Computed values

Calculations on ZrNbAg₂Ge₄ (P4mm, #99) with r2SCAN meta-GGA yield an electronic DOS at the Fermi energy of 0.24 per eV per atom.